With PBEsol+DMFT, we obtain for a neutral selenium antisite on the chromium site (Se_Cr) (site 1 of 3) in monoclinic Cr5TlSe8 (space group No. 12) (28 atoms per supercell) a largest long-lived d-shell local moment in the paramagnetic state of 3.278 μ_B and a largest unscreened (instantaneous) d-shell local moment of 3.490 μ_B. With LDA, we obtain for Mg2Pt5Sb (space group Pbam) a density of states N(E) averaged over approximately E_F ± 0.4 eV of 0.368 states/eV per atom. Calculations on a neutral carbon monovacancy (V_C) (site 1 of 7) in rhombohedral Zr3Hf4C7 (space group No. 160) (42 atoms per supercell) with GGA-PBEsol yield a density of states N(E) averaged over approximately E_F ± 0.4 eV of 0.165 states/eV per atom. Calculations on tungsten incorporated on the hafnium sublattice (W_Hf) in hexagonal NbZrHfN3 (space group No. 187) (1 of 8 replaced) with r²SCAN yield a unit-cell parameter a of 3.079 Å, a lattice parameter c of 16.56 Å, an avg. dopant–NN distance (6 neighbors) of 2.213 Å and a per-atom volume change ΔV/V_0 of -0.705 %. With PBEsol+DMFT, we obtain for silicon incorporated on the copper sublattice (Si_Cu) in orthorhombic CuSr2O3 (space group No. 71) (1 of 5 replaced) a largest long-lived d-shell local moment in the paramagnetic state of 0.011 μ_B and a largest unscreened (instantaneous) d-shell local moment of 0.267 μ_B. With PET-OMat-S (machine-learned potential), we obtain for AuSnBi (space group P3m1) a lowest optical-branch frequency at the BZ center (negative for an imaginary mode) of 74.20 1/cm. Calculations on strontium incorporated on the yttrium sublattice (Sr_Y) (15-fold site) in Mn5Si3-type Y5Si3 (1 of 20 replaced) with HSE06 yield a density of states N(E) averaged over approximately E_F ± 0.4 eV of 0.432 states/eV per atom. Calculations on the (100) surface of La2Ir2Pt2P3 (space group I-4m2) (6.1 Å film) with HSE06 (remark: doubtful: it includes the strain energy of another functional's geometry) yield a surface energy σ of 1.6 J/m^2. Calculations on triclinic Nb2MgCa3N6 (space group No. 1) with GGA-PBEsol yield a volume per atom of 14 A^3/atom. Calculations on the (101) surface of Cr2CoB2 (space group P4/mbm) (6.5 Å film) with HISS (remark: doubtful) yield a WF of 3.8 eV. Calculations on monoclinic ordered Mg0.4Cd0.6Se0.1S0.3Te0.6 (space group No. 5) with SevenNet-0 (machine-learned potential) yield an arithmetic mean of the Voigt and Reuss shear moduli of 12.17 GPa, a modulus of elasticity (Hill average) of 33.12 GPa, a highest Γ-point phonon frequency of the simulation cell of 279.2 1/cm, an alloy formation enthalpy from the I-4m2 parent compounds Mg2Cd3Se2Te3 and Mg2Cd3S2Te3 of -0.381 meV/atom, a Voigt-Reuss-Hill Poisson ratio ν_VRH of 0.361 and a longitudinal wave velocity of the polycrystalline aggregate of 3.527 km s⁻¹. With HSE06, we obtain for a neutral aluminum monovacancy (V_Al) in cubic Al6CuAg (space group No. 225) (32 atoms per supercell) a density of states N(E) averaged over approximately E_F ± 0.4 eV of 0.298 states/eV per atom. Calculations on a nanosheet of rhombohedral ZrSHBr (space group No. 160) (1L nanosheet) with r2SCAN+D3(BJ) (remark: doubtful) yield an ionisation energy of 7.0 eV. With GGA-PBEsol, we obtain for iridium incorporated on the chromium sublattice (Ir_Cr) in A15 Cr3Si (1 of 24 replaced) a substitution energy E_sub of 0.7 eV. Calculations on a (010) film of Y2PtGa2 (about 8 Å thick (on the ordered crystal's own axes), with Pb for the outermost Ga) with HSE06 yield a WF of 3.8 eV. Calculations on the monoclinic ordered Cd0.2Hg0.4Zn0.4Te(100) surface (space group No. 5) (slab thickness = 10.0 Å) with GGA-PBEsol yield a surface energy σ of 0.5 J/m^2.